First-principles data

Within LC-ωPBE-D3(BJ)/SMD//B3LYP-D4, Si(CH₃)(OH)₂-NHSiH₃ + NH₄⁺/F⁻ (aqueous Si–N cleavage, SiCN cluster model) (microsolvated by 3 additional H2O, c(preassociated etchant) = 1 mol/L, associative path) (remark: this method missed its lab check; ωB97M-V's Si-N barriers are far below those from measured etch rates) is found to have a Gibbs energy barrier at 25 °C (largest rise from the reactants or any minimum reached first) of 62.9 kJ/mol and a log10 of the Eyring rate per bond in s⁻¹ (25 °C, 1 mol/L of preassociated etchant) of 1.8.

Within ωB97M-V/C-PCM//B3LYP-D4, the aqueous cleavage of the Si-Si bond of Si(NH2)3-SiH3 (a cluster model of silicon-rich nitride) by water (alternative associative route rather than the lowest found, in neat water with 3 additional explicit waters) (remark: this method missed its lab check) is found to have a Gibbs energy barrier at 25 °C (largest rise from the reactants or any minimum reached first) of 79.7 kJ/mol.

Within ωB97M-V/SMD//B3LYP-D4, the aqueous oxidation of the Si-B bond of SiH2(OH)-BH3⁻ (a cluster model of boron-doped silicon) by H2O2 with HF (3 further explicit waters, etchant at 1 mol/L, its parts already together, one-step oxidation) (remark: this method missed its lab check; another of the molecules may react from a side branch more easily; B3LYP-D4 and ωB97M-V disagree, so the saddle may be misplaced; probably too high, as this functional overestimates saddles with a long O-O bond) is found to have a Gibbs energy barrier at 25 °C (largest rise from the reactants or any minimum reached first) of 133.8 kJ/mol and a log10 of the Eyring rate per bond in s⁻¹ (25 °C, 1 mol/L of preassociated etchant) of -10.6.

the aqueous cleavage of the Si-O bond of SiF-O at a corner of the cube Si8O12, whose other corners bear H (a cluster model of SiO2) by H3PO4 (3 further explicit waters, etchant at 1 mol/L, associative path) was studied in ωB97M-V/SMD//B3LYP-D4 (remark: this method missed its lab check), where its Gibbs energy barrier at 25 °C (largest rise from the reactants or any minimum reached first) equals 75.5 kJ/mol, its log10 of the Eyring rate per bond in s⁻¹ (25 °C, 1 mol/L of etchant) equals -0.4 and its log10 of the second-order Eyring rate constant per bond in L mol⁻¹ s⁻¹ (25 °C, dilute limit) equals -0.4.

the aqueous cleavage of the Si-O bond of Si(OSiH3)(OH)2-OH (a cluster model of SiO2) by HF2⁻ with NH4⁺ (3 further explicit waters, etchant at 1 mol/L, its parts already together, associative path) was studied in PBE0-D3(BJ)/SMD//B3LYP-D4 (remark: this method missed its lab check), where its Gibbs energy barrier at 25 °C (largest rise from the reactants or any minimum reached first) equals 44.1 kJ/mol and its log10 of the Eyring rate per bond in s⁻¹ (25 °C, 1 mol/L of preassociated etchant) equals 5.1.

the aqueous oxidation of the Ge-Si bond of GeH3-SiH3 (a cluster model of SiGe) by H2O2 with HF (3 further explicit waters, etchant at 1 mol/L, its parts already together, an alternative to the lowest path found, one-step oxidation) was studied in PBE0-D3(BJ)/SMD//B3LYP-D4 (remark: this method missed its lab check; ωB97M-V's barriers for Ge and SiGe are far above those from measured etch rates), where its Gibbs energy barrier at 25 °C (largest rise from the reactants or any minimum reached first) equals 114.1 kJ/mol.

the wet-etch step in which aqueous F⁻ breaks the Sc-O bond of the Sc₂O₃ cluster model ScCl₂(H₂O)-OSc(OH)₂(H₂O) (3 additional explicit water molecules, 1 M etchant, alternative to the lowest pathway found, incoming group binds to the metal first) was studied in LC-ωPBE-D3(BJ)/SMD//B3LYP-D4 (remark: this method missed its lab check; the metal has fewer neighbors than in many solids, so may react far more easily than its film; the metal may hold too few waters; ωB97M-V's barriers on metals are below measured ones; forms with a further bridge, which can be much lower, were left out), where its Gibbs energy barrier at 25 °C (largest rise from the reactants or any minimum reached first) equals 52.9 kJ/mol.

Within PBE0-D3(BJ)/SMD//B3LYP-D4, the aqueous cleavage of the Si-O bond of Si(OSiH3)F2-OSiH3 (a cluster model of SiO2) by H3PO4 (4 further explicit waters, etchant at 1 mol/L, associative path) (remark: this method missed its lab check) is found to have a Gibbs energy barrier at 25 °C (largest rise from the reactants or any minimum reached first) of 56.4 kJ/mol and a log10 of the Eyring rate per bond in s⁻¹ (25 °C, 1 mol/L of etchant) of 2.9.

the aqueous cleavage of the Ge-O bond of Ge(GeH3)2(OH)-OGeH3 (a cluster model of germanium's native oxide) by HF with H3O⁺ (associative mechanism, not the lowest pathway located, 3 additional explicit waters, preformed etchant complex at 1 mol/L) was studied in ωB97M-V/SMD//B3LYP-D4 (remark: this method missed its lab check), where its Gibbs energy barrier at 25 °C (largest rise from the reactants or any minimum reached first) equals 16.4 kJ/mol.

Within ωB97M-V/SMD//B3LYP-D4, Al-N bond breaking by H2O in the water-solvated AlCl₂(H₂O)-NHAl(OH)₂(H₂O) cluster model of AlN (+3 explicit H2O, pure H2O, hydrolysis) (remark: this method missed its lab check; the metal has fewer neighbors than in many solids, so may react far more easily than its film; the metal may hold too few waters; ωB97M-V's barriers on metals are below measured ones; forms with a further bridge, which can be much lower, were left out) is found to have a Gibbs energy barrier at 25 °C (largest rise from the reactants or any minimum reached first) of 62.2 kJ/mol and a log10 of the Eyring rate per bond in s⁻¹ (25 °C, in pure water) of 1.9.

the SiF₃-SiH₃ + ClO⁻ reaction in water (Si–Si bond oxidation, silicon cluster model) (multistep oxidation in 1 M etchant with 3 extra explicit solvent waters) was studied in PBE0-D3(BJ)/SMD//B3LYP-D4 (remark: this method missed its lab check; only the oxidant's O transfer was searched, and its Cl transfer may be much faster), where its Gibbs energy barrier at 25 °C (largest rise from the reactants or any minimum reached first) equals 57.3 kJ/mol and its log10 of the Eyring rate per bond in s⁻¹ (25 °C, 1 mol/L of etchant) equals 2.8.

Within PBE0-D3(BJ)/SMD//B3LYP-D4, the aqueous cleavage of the Zn-O bond of Zn(OH)(H2O)2-OZn(OH)(H2O)2 (a cluster model of an oxide of In, Ga, Zn or Sn, such as IGZO or ITO) by HO2⁻ (keeping its O-O bond) (plus 3 explicit H2O, etchant conc. 1 M, route beginning with attachment of the incoming group to the metal) (remark: this method missed its lab check; the metal has fewer neighbors than in many solids, so may react far more easily than its film; the metal may hold too few waters; ωB97M-V's barriers on metals are below measured ones; forms with a further bridge, which can be much lower, were left out) is found to have a Gibbs energy barrier at 25 °C (largest rise from the reactants or any minimum reached first) of 32.5 kJ/mol and a log10 of the Eyring rate per bond in s⁻¹ (25 °C, 1 mol/L of etchant) of 7.1.

W-N scission by HF₂⁻ at an oxidized W nitride surface (aqueous, cluster model WO₂(OH)-NHWO₂OH) (3 additional explicit water molecules, 1 M etchant, alternative to the lowest pathway found, incoming group binds to the metal first) was studied in ωB97M-V/SMD//B3LYP-D4 (remark: this method missed its lab check; the metal has fewer neighbors than in many solids, so may react far more easily than its film; the metal may hold too few waters; ωB97M-V's barriers on metals are below measured ones; forms with a further bridge, which can be much lower, were left out), where its Gibbs energy barrier at 25 °C (largest rise from the reactants or any minimum reached first) equals 39.7 kJ/mol.

In–N bond cleavage in In(OH)₂(H₂O)-NH₂ (a cluster model of InN) by HCl in aqueous solution (explicit solvation by 3 extra waters, 1 molar etchant in preassociated form, bond from metal to entering group formed first) was studied in ωB97M-V/C-PCM//B3LYP-D4 (remark: this method missed its lab check; the metal has fewer neighbors than in many solids, so may react far more easily than its film; the metal may hold too few waters; ωB97M-V's barriers on metals are below measured ones), where its Gibbs energy barrier at 25 °C (largest rise from the reactants or any minimum reached first) equals 52.4 kJ/mol and its log10 of the Eyring rate per bond in s⁻¹ (25 °C, 1 mol/L of preassociated etchant) equals 3.6.

Within LC-ωPBE-D3(BJ)/SMD//B3LYP-D4, the aqueous cleavage of the Si-Ge bond of SiH(OH)2-GeH3 (a cluster model of SiGe) by water (helped by H3PO4) (3 further explicit waters, etchant at 1 mol/L, an alternative to the lowest path found, associative path) (remark: this method missed its lab check; ωB97M-V's barriers for Ge and SiGe are far above those from measured etch rates) is found to have a Gibbs energy barrier at 25 °C (largest rise from the reactants or any minimum reached first) of 101.7 kJ/mol.

Within PBE0-D3(BJ)/SMD//B3LYP-D4, the aqueous cleavage of the Ge-O bond of Ge(SiH3)3-OH (a cluster model of SiGe) by water (3 further explicit waters, in pure water, an alternative to the lowest path found, associative path) (remark: this method missed its lab check) is found to have a Gibbs energy barrier at 25 °C (largest rise from the reactants or any minimum reached first) of 111.2 kJ/mol.

Within LC-ωPBE-D3(BJ)/SMD//B3LYP-D4, the breaking of the Si-N bond of the SiN_x model cluster SiH(OH)₂-NHSiH₃ by the H₃PO₄/H₃O⁺ pair in water (microsolvated by 3 additional H2O, c(preassociated etchant) = 1 mol/L, associative path) (remark: this method missed its lab check; ωB97M-V's Si-N barriers are far below those from measured etch rates) is found to have a Gibbs energy barrier at 25 °C (largest rise from the reactants or any minimum reached first) of 17.3 kJ/mol and a log10 of the Eyring rate per bond in s⁻¹ (25 °C, 1 mol/L of preassociated etchant) of 9.8.

Within ωB97M-V/SMD//B3LYP-D4, H₃O⁺-assisted Si–O bond cleavage by H₃PO₄ in the low-k organosilicate cluster model Si(CH₃)(OH)₂-OSiH₃ in aqueous solution (microsolvated by 3 additional H2O, c(preassociated etchant) = 1 mol/L, associative path) (remark: this method missed its lab check) is found to have a Gibbs energy barrier at 25 °C (largest rise from the reactants or any minimum reached first) of 83.4 kJ/mol and a log10 of the Eyring rate per bond in s⁻¹ (25 °C, 1 mol/L of preassociated etchant) of -1.8.

the H₃PO₄-mediated splitting of the Zr–O bond in the Zr(OH)₃-OSi(OH)₃ cluster model of zirconium silicate in aqueous media (plus 3 explicit H2O, etchant conc. 1 M, route beginning with attachment of the incoming group to the metal) was studied in PBE0-D3(BJ)/SMD//B3LYP-D4 (remark: this method missed its lab check; the metal has fewer neighbors than in many solids, so may react far more easily than its film; the metal may hold too few waters; ωB97M-V's barriers on metals are below measured ones; forms with a further bridge, which can be much lower, were left out), where its Gibbs energy barrier at 25 °C (largest rise from the reactants or any minimum reached first) equals 55.0 kJ/mol and its log10 of the Eyring rate per bond in s⁻¹ (25 °C, 1 mol/L of etchant) equals 3.2.

Within ωB97M-V/C-PCM//B3LYP-D4, attack by two HF(aq) on the SiN_x model cluster Si(NHSiH₃)F₂-NHSiH₃ with rupture of the Si–N bond (microsolvated by 3 additional H2O, c(preassociated etchant) = 1 mol/L, associative path) (remark: this method missed its lab check; ωB97M-V's Si-N barriers are far below those from measured etch rates) is found to have a Gibbs energy barrier at 25 °C (largest rise from the reactants or any minimum reached first) of 57.4 kJ/mol and a log10 of the Eyring rate per bond in s⁻¹ (25 °C, 1 mol/L of preassociated etchant) of 2.7.

Si-N bond cleavage in Si(NHSiH₃)₃-NH₂ (silicon nitride cluster model) by HO₂⁻ in water, O-O bond of HO₂⁻ retained (associative pathway, 3 additional explicit waters, etchant concentration 1 mol/L) was studied in ωB97M-V/SMD//B3LYP-D4 (remark: this method missed its lab check; ωB97M-V's Si-N barriers are far below those from measured etch rates), where its Gibbs energy barrier at 25 °C (largest rise from the reactants or any minimum reached first) equals 44.4 kJ/mol, its log10 of the Eyring rate per bond in s⁻¹ (25 °C, 1 mol/L of etchant) equals 5.0 and its log10 of the second-order Eyring rate constant per bond in L mol⁻¹ s⁻¹ (25 °C, dilute limit) equals 5.0.

hydrated F⁻ and NH₄⁺ cleaving the Ge-Ge bond of GeH(GeH₃)₂-GeH₃, a cluster model of Ge (3 extra explicit H2O, preassociated etchant at 1 mol/L, alternative to the lowest path found, direct route, no adduct) was studied in ωB97M-V/SMD//B3LYP-D4 (remark: this method missed its lab check; a structure keeps a stray imaginary mode; ωB97M-V's barriers for Ge and SiGe are far above those from measured etch rates), where its Gibbs energy barrier at 25 °C (largest rise from the reactants or any minimum reached first) equals 162.3 kJ/mol.

Within LC-ωPBE-D3(BJ)/SMD//B3LYP-D4, the aqueous cleavage of the Sc-N bond of ScCl₂(H₂O)-NHSc(OH)₂(H₂O) (a cluster model of ScN) by H₂O₂ (keeping its O-O bond) (plus 3 explicit H2O, etchant conc. 1 M, route beginning with attachment of the incoming group to the metal) (remark: this method missed its lab check; rough, as its top isn't a saddle; the metal has fewer neighbors than in many solids, so may react far more easily than its film; the metal may hold too few waters; ωB97M-V's barriers on metals are below measured ones; forms with a further bridge, which can be much lower, were left out) is found to have a Gibbs energy barrier at 25 °C (largest rise from the reactants or any minimum reached first) of 61.7 kJ/mol and a log10 of the Eyring rate per bond in s⁻¹ (25 °C, 1 mol/L of etchant) of 2.0.

Within ωB97M-V/C-PCM//B3LYP-D4, Ge-O bond breaking by HF₂⁻(aq) in GeO₂ modeled as a Ge(OGeH₃)(OH)₂-OGeH₃ cluster (associative pathway, 3 additional explicit waters, etchant concentration 1 mol/L) (remark: this method missed its lab check) is found to have a Gibbs energy barrier at 25 °C (largest rise from the reactants or any minimum reached first) of 27.9 kJ/mol and a log10 of the Eyring rate per bond in s⁻¹ (25 °C, 1 mol/L of etchant) of 7.9.

Al–Sb bond oxidation in AlCl₂(H₂O)-SbH₂ (AlSb cluster model) by aqueous Br₂ (microsolvated by 3 additional waters, 1 mol/L etchant, concerted oxidation) was studied in PBE0-D3(BJ)/SMD//B3LYP-D4 (remark: this method missed its lab check; rough, as its top isn't a saddle; the metal has fewer neighbors than in many solids, so may react far more easily than its film; the metal may hold too few waters; ωB97M-V's barriers on metals are below measured ones), where its Gibbs energy barrier at 25 °C (largest rise from the reactants or any minimum reached first) equals 21.8 kJ/mol and its log10 of the Eyring rate per bond in s⁻¹ (25 °C, 1 mol/L of etchant) equals 9.0.

Within r2SCAN-D4/SMD//B3LYP-D4, acidic Ge–Si hydrolysis (cluster: Ge(SiH₃)₃-SiH₃, model for: SiGe, etchant: aq. H₃O⁺) (dissociative mechanism, 3 additional explicit waters, etchant concentration 1 mol/L) (remark: this method missed its lab check; ωB97M-V's barriers for Ge and SiGe are far above those from measured etch rates) is found to have a Gibbs energy barrier at 25 °C (largest rise from the reactants or any minimum reached first) of 200.6 kJ/mol and a log10 of the Eyring rate per bond in s⁻¹ (25 °C, 1 mol/L of etchant) of -22.3.

Si nitride Si-N scission by HF (SiF₃-NHSiH₃ cluster, aqueous phase) (associative pathway, 6 additional explicit waters, etchant concentration 1 mol/L) was studied in ωB97M-V/SMD//B3LYP-D4 (remark: this method missed its lab check; ωB97M-V's Si-N barriers are far below those from measured etch rates), where its Gibbs energy barrier at 25 °C (largest rise from the reactants or any minimum reached first) equals 38.4 kJ/mol and its log10 of the Eyring rate per bond in s⁻¹ (25 °C, 1 mol/L of etchant) equals 6.1.

the aqueous cleavage of the Si-O bond of Si(OH)3-OSO2OH (a cluster model of SiO2 in sulfuric acid) by OH⁻ with N(CH3)4⁺ (associative mechanism, not the lowest pathway located, 3 additional explicit waters, preformed etchant complex at 1 mol/L) was studied in ωB97M-V/SMD//B3LYP-D4 (remark: this method missed its lab check), where its Gibbs energy barrier at 25 °C (largest rise from the reactants or any minimum reached first) equals 45.9 kJ/mol.

the aqueous cleavage of the Si-Ge bond of Si(OH)2-Ge on an edge of a ten-atom cage cut from silicon and capped with H, as on a (100) face, with Si elsewhere (a cluster model of SiGe) by water (3 further explicit waters, in pure water, associative path) was studied in ωB97M-V/C-PCM//B3LYP-D4 (remark: this method missed its lab check; ωB97M-V's barriers for Ge and SiGe are far above those from measured etch rates), where its Gibbs energy barrier at 25 °C (largest rise from the reactants or any minimum reached first) equals 60.1 kJ/mol and its log10 of the Eyring rate per bond in s⁻¹ (25 °C, in pure water) equals 2.3.

the aqueous cleavage of the Si-C bond of Si(OSiH3)(OH)2-CH3 (a cluster model of a low-k organosilicate) by two HF (3 further explicit waters, etchant at 1 mol/L, its parts already together, a second alternative to the lowest path found, dissociative path) was studied in LC-ωPBE-D3(BJ)/SMD//B3LYP-D4 (remark: this method missed its lab check; rough, as a constrained structure stands in for a saddle), where its Gibbs energy barrier at 25 °C (largest rise from the reactants or any minimum reached first) equals 177.6 kJ/mol.

the aqueous cleavage of the Si-N bond of Si(NH2)2(OH)-NH2 (a cluster model of silicon nitride) by HF with H3O⁺ (3 further explicit waters, etchant at 1 mol/L, its parts already together, an alternative to the lowest path found, associative path) was studied in LC-ωPBE-D3(BJ)/SMD//B3LYP-D4 (remark: this method missed its lab check; ωB97M-V's Si-N barriers are far below those from measured etch rates), where its Gibbs energy barrier at 25 °C (largest rise from the reactants or any minimum reached first) equals 46.4 kJ/mol.

the aqueous oxidation of the Si-H bond of Si(OH)3-H by peracetic acid with HF (3 further explicit waters, etchant at 1 mol/L, its parts already together, an alternative to the lowest path found, multistep oxidation) was studied in LC-ωPBE-D3(BJ)/SMD//B3LYP-D4 (remark: this method missed its lab check), where its Gibbs energy barrier at 25 °C (largest rise from the reactants or any minimum reached first) equals 118.6 kJ/mol.